Simulation summary

Task: estimate the r2SCAN meta-GGA result for trigonal Hf₂Mn in P-3m1, no. 164.
Answer: theoretical fundamental gap including spin–orbit effects 0.00 eV